{"compound": "the gas-phase reaction MgHCl → MgCl + H", "method": "PBE0-D3(BJ)", "R(Mg-H_LG) in the reactant, LG = leaving group [Å]": 1.685, "total Wiberg-Mayer bond order to the dissociating ligand": 0.62, "relaxed force constant of the bond that breaks [N/m]": 159, "q_Bader(leaving ligand) in the reactant [e]": -0.74, "vertical bond dissociation energy, electronic energy only [kJ mol⁻¹]": 281}